Compound; Theory; Result
rhombohedral Al2O3 (0001)/LaOF (101) heterostructure; r2SCAN+rVV10 with HSE06 band edges; "hole barrier from Al2O3 into LaOF -0.05 eV; electron barrier from LaOF into Al2O3 1.76 eV"
P42/mnm MnF2(100) on P63mc AlN(10-10); r2SCAN+rVV10 with HSE06 band edges; "hole barrier from MnF2 into AlN -0.33 eV; electron barrier from AlN into MnF2 -1.16 eV"